DFT results

1. Ru(0001) with no preadsorbed species, band of the skeletal bend at C bonded to Ni and O (mixed with the skeletal bend at Ni bonded to three C and three Ru; 2 modes per cell) at the reacting site after the step Ni(CO)4 → Ni(CO)3* + CO*, slab model with a cell area of 1.0 nm²: r²SCAN+rVV10 (remark: not checked against measurements; the product may have lower forms) infrared intensity (per cell, field normal to the surface) 0.0 km/mol
2. silicon (001) (clean, 2x1 reconstruction), band of the Si-H stretch of SiH2 bonded to Cl and Ge (2 modes per cell) at the reacting site after the step SiH3Cl(g) → SiH2Cl* + H* (at the two atoms of one dimer (bare Si and bare Ge)), slab model with a cell area of 2.4 nm²: r²SCAN+rVV10 (remark: not checked against measurements; the product may have lower forms) infrared intensity (per cell, field normal to the surface) 27 km/mol
3. α-cristobalite SiO<sub>2</sub>(101) with a single-silanol density of 4.9 nm⁻², band of the bend of OH bonded to Hf and Si (one mode per cell) at the reacting site after the step O-HfCl3* + H2O2 → O-HfCl2(OOH)* + HCl (earlier: HfCl4 binds at O-H and loses Cl as HCl), slab model with a cell area of 1.6 nm²: PBEsol (remark: not checked against measurements; the product may have lower forms) infrared intensity (per cell, field normal to the surface) 100 km/mol
4. hydroxylated m-HfO<sub>2</sub>(-111) surface (OH coverage: 2.3 nm⁻² terminal, 2.3 nm⁻² bridging), band of the skeletal bend at C bonded to two C and N (mixed with the skeletal bend at CH bonded to two C; the 2nd highest in wavenumber of 3 such; one mode per cell) at the reacting site after the step OH* + aniline → NHPh* + H2O, slab model with a cell area of 1.3 nm²: rev-vdW-DF2 (remark: not checked against measurements; the product may have lower forms) infrared intensity (per cell, field normal to the surface) 6.6 km/mol
5. H<sub>2</sub>S/zb-ZnS(110) (one molecule per top-layer Zn, 1/3 dissociated into SH and H), band of the torsion of SH bonded to Zn (mixed with the torsion of SH2 bonded to Zn; one mode per cell) at the reacting site before the step S-H* + MoO2Cl2 → S-MoO2Cl* + HCl, slab model with a cell area of 1.2 nm²: PBEsol (remark: not checked against measurements; less sure, as it couples to atoms that were held) infrared intensity (per cell, field normal to the surface) 0.3 km/mol
6. NH<sub>2</sub>/NH-terminated β-Si<sub>3</sub>N<sub>4</sub>(0001) (6.0 NH<sub>2</sub> nm⁻², 6.0 NH nm⁻²), band of the N-C stretch of CH2 bonded to C and N (mixed with the N-C stretch of CH3 bonded to N; the higher in wavenumber of 2 such; 3 modes per cell) at the reacting site after the step N-H* + Hf(NEtMe)4 → N-Hf(NEtMe)3* + HNEtMe, slab model with a cell area of 1.5 nm²: PBEsol (remark: not checked against measurements; the product may have lower forms) infrared intensity (per cell, field normal to the surface) 11 km/mol
7. a-InGaZnO<sub>4</sub> terminated by OH at an areal density of 6.9 nm⁻², band of the Ga-O stretch of O bonded to Ga and Mo (mixed with the Mo-O stretch of O bonded to Ga and Mo; one mode per cell) at the reacting site after the step O-MoO2Cl* + H2O → O-MoO2(OH)* + HCl (earlier: MoO2Cl2 binds at O-H and loses Cl as HCl), slab model with a cell area of 1.2 nm²: rev-vdW-DF2 (remark: not checked against measurements; one small patch, and a learned potential made the glass; the product may have lower forms) infrared intensity (per cell, field normal to the surface) 9.7 km/mol
8. bare Ir(111), band of the Ru-O stretch of O bonded to Ru (one mode per cell) at the reacting site after the step RuO4 → RuO3* + O*, 1.0 nm² cell: rev-vdW-DF2 (remark: not checked against measurements; the product may have lower forms) infrared intensity (per cell, field normal to the surface) 67 km/mol
9. bare Mo(110), band of the symmetric Mo-F stretch of F bonded to three Mo (one mode per cell) at the reacting site before the step F* + SiF3* → SiF4 (earlier: SiF4 dissociates at its bond to F), 1.1 nm² cell: rev-vdW-DF2 (remark: not checked against measurements) infrared intensity (per cell, field normal to the surface) 0.2 km/mol
10. hydroxylated (0001) surface of α-Al<sub>2</sub>O<sub>3</sub> at a bridging OH coverage of 15.3 nm⁻², band of the O-H stretch of weakly hydrogen-bonded OH bonded to two Al (one mode per cell) at the reacting site before the step O-MoCl4* + H2O → O-MoCl3(OH)* + HCl (earlier: MoCl5 binds at O-H and loses Cl as HCl), slab model with a cell area of 1.4 nm²: rev-vdW-DF2 (remark: not checked against measurements) infrared intensity (per cell, field normal to the surface) 120 km/mol